First-principles data

Task: estimate the r²SCAN+U result for Ra2CrNbO6 (space group Fm-3m).
Answer: EFG Vzz (Ra) -0.029 ×10²¹ V/m², Ra-site field-gradient asymmetry parameter 0.00, EFG Vzz (Cr) 0.033 ×10²¹ V/m², Cr-site field-gradient asymmetry parameter 0.00, size of the Cr NMR quadrupolar coupling CQ 0.118 MHz and highest-frequency Cr NQR line 0.059 MHz

Q: What does DFT (r2SCAN) give for ordered RbAlSn0.5Si0.5 (space group #99)?
A: The EFG Vzz (Al) is -0.67 ×10²¹ V/m², the Al-site field-gradient asymmetry parameter is 0.59, the size of the Al NMR quadrupolar coupling CQ is 2.39 MHz, the highest-frequency Al NQR line is 0.676 MHz, the EFG Vzz (Sn) is -4.59 ×10²¹ V/m² and the Sn-site field-gradient asymmetry parameter is 0.00.